{"compound": "ZnCdMgTe3", "space_group": "P3m1, No. 156", "system": "point defect Cd_Te (q = 0) (next to 3 Mg and 1 Zn), 24-atom supercell, referenced to the pure elements", "method": "r2SCAN+D4", "formation energy [eV]": 4.5}